Simulation summary

Calculations on the ligand transfer F* + Ga(CH3)3 → CH3* + GaF(CH3)2, which hands CH3 to a top Si atom (originally bonded to 3 O and 1 F) on low-cristobalite SiO2(101) with 4.9 F per nm² (surface area of 1.63 nm² per cell) with r2SCAN+rVV10 (remark: not checked against measurements) yield an adsorption energy of the unreacted molecule (negative = exothermic) of -0.43 eV, a ΔE (separated reactants → separated products) of 0.02 eV, a ΔE_rxn (separated reactants → adsorbed products, before desorption) of -0.39 eV and a desorption energy (E_des) of the gas-phase product of 0.41 eV. With rev-vdW-DF2//r2SCAN+rVV10, we obtain for the reaction AsH2C(CH3)3(g) → AsHC(CH3)3* + H* (dissociative adsorption) at the two atoms of the upper terrace's last dimer (bare Si and bare Si) on clean 2×1-reconstructed Si(001) surface containing rebonded SB steps (A = 4.73 nm² per surface cell) (remark: not checked against measurements; a bare dimer is flat rather than buckled in some state; other bonds change too; the steps were kept buckled, though a level form with spins is lower in some methods) a precursor-state adsorption energy before reaction (negative = bound) of -1.44 eV. Calculations on the reaction SiH4(g) → SiH3* + H* (dissociative adsorption) at the two atoms of one dimer (bare Ge and bare Ge) on clean Si0.5Ge0.5(001)-(2×1) surface, pseudomorphically strained to Si (−2.0% strain) (A = 2.36 nm² per surface cell) with RPBE//r2SCAN+rVV10 (remark: not checked against measurements; one random arrangement of the alloy) yield a precursor-state adsorption energy before reaction (negative = bound) of 0.09 eV and a ΔE_rxn from the separated reactants to the product of -0.80 eV. With rev-vdW-DF2//r2SCAN+rVV10, we obtain for the reaction Al(CH3)3(g) + H* → Al(CH3)2* + CH4(g) (exchange with a surface group; the two bonds swap partners) at a surface C atom on 4H-SiC(000-1) with hydrogen surface termination (in-plane supercell area of 0.98 nm²) (remark: not checked against measurements) an energy of adsorption of the unreacted species (exothermic taken as negative) of -0.46 eV, a reaction energy with reactants and products at infinite separation of -0.68 eV, an energy of the adsorbed products relative to the separated reactants, prior to desorption of -0.85 eV and a desorption energy E_des of the gaseous product of 0.16 eV. Calculations on the ligand transfer F* + Hhfac → hfac* + HF, which hands hfac to a top Y atom (originally bonded to 8 F) on (010)-oriented YF3 surface (surface area of 1.66 nm² per cell) with RPBE//r2SCAN+rVV10 (remark: not checked against measurements) yield an adsorption energy of the unreacted molecule (negative = exothermic) of 0.50 eV, a ΔE_rxn (separated reactants → adsorbed products, before desorption) of 0.80 eV and a reaction energy from the separated reactants to the separated products, in the surface's lowest form found of 0.86 eV. Calculations on the etch step CH3F(g) → CH3 (on 1 O) + F (on 1 Ti) (CH3F breaking its C-F bond) on clean TiO2(110) (rutile) (surface area of 1.15 nm² per cell) with ωB97M-V//r2SCAN+rVV10 (remark: not checked against measurements; sensitive to the slab's thickness) yield an adsorption energy of the unreacted molecule (negative = exothermic) of -0.77 eV and a ΔE from the separated reactants to the product of -1.88 eV. With RPBE//r2SCAN+rVV10, we obtain for the ligand transfer F* + HCl → Cl* + HF, which hands Cl to a top Hf atom (originally bonded to 6 F) on (100)-oriented HfF4 surface (surface area of 1.52 nm² per cell) (remark: not checked against measurements) an adsorption energy of the unreacted molecule (negative = exothermic) of 0.15 eV, a ΔE (separated reactants → separated products) of 0.36 eV, a ΔE_rxn (separated reactants → adsorbed products, before desorption) of 0.42 eV and a desorption energy (E_des) of the gas-phase product of -0.07 eV. Calculations on the ligand transfer F* + BCl3 → Cl* + BFCl2, which hands Cl to a top Hf atom (originally bonded to 5 F and 1 O) on amorphous HfO2 surface with an F coverage of 6.7 nm⁻² (surface area of 1.19 nm² per cell) with RPBE//r2SCAN+rVV10 (remark: not checked against measurements; one patch of a glass that a learned potential made; the surface is metastable, as it has a lower form) yield an adsorption energy of the unreacted molecule (negative = exothermic) of -0.04 eV, a ΔE (separated reactants → separated products) of -0.24 eV, a ΔE_rxn (separated reactants → adsorbed products, before desorption) of -0.06 eV and a desorption energy (E_des) of the gas-phase product of -0.17 eV. Calculations on the reaction O-H* + Ta(NtBu)(NEt2)3 → O-Ta(NtBu)(NEt2)2* + HNEt2 (first ligand exchange) on amorphous InGaZnO4 with 6.9 OH per nm² (1.16 nm² cell) with rev-vdW-DF2//r2SCAN+rVV10 (remark: not checked against measurements; one patch of a glass that a learned potential made) yield a precursor-state adsorption energy before reaction (negative = bound) of -1.33 eV, an energy of the separated products relative to the separated reactants of -1.43 eV, an E_rxn at the most stable site found (separated products vs. separated reactants) of -2.19 eV and a ΔE_rxn from the separated reactants to the adsorbed products, prior to desorption of -1.37 eV. Calculations on the reaction InCH3(g) + NH2* → NH(InH(CH3))* (insertion in a surface bond) at a surface Ga atom on otherwise H-covered GaN(0001) (H on three top atoms in four, a neighbouring Ga bears H, 1.05 nm² cell) with HSE06-D3(BJ)//r2SCAN+rVV10 (remark: not checked against measurements; the surface rearranged as it relaxed) yield a precursor-state adsorption energy before reaction (negative = bound) of -2.81 eV and a ΔE_rxn from the separated reactants to the product of -1.51 eV. With r2SCAN+rVV10, we obtain for the etch step (*Ge)2(*GeH)GeH + H2O(g) → (*Ge)2(*GeH)Ge(OH) + H2(g) (H2O replacing H) on (2×1) Ge(100) with one hydrogen atom chemisorbed on each atom of the surface dimers (simulation cell of 1.28 nm²) (remark: not checked against measurements) an adsorption energy of the pre-reaction complex (negative if exothermic) of -0.26 eV, a ΔE_rxn with reactants and products at infinite separation of -0.01 eV, a ΔE (separated reactants → adsorbed products) of -0.06 eV and a desorption energy of the gas-phase product of 0.06 eV. Calculations on the etch step (*N)2(*NH)Si(SH) + HF(g) → (*N)2(*NH)SiF + H2S(g) (HF replacing SH) on (0001) face of beta-Si3N4 carrying 6.0 NH2 and 6.0 NH groups per square nanometer (simulation cell of 1.50 nm²) with HSE06-D3(BJ)//r2SCAN+rVV10 with a CCSD(T) cluster correction (remark: not checked against measurements) yield an adsorption energy of the pre-reaction complex (negative if exothermic) of -0.35 eV, a ΔE_rxn with reactants and products at infinite separation of -0.85 eV, a ΔE (separated reactants → adsorbed products) of -1.16 eV and a desorption energy of the gas-phase product of 0.30 eV.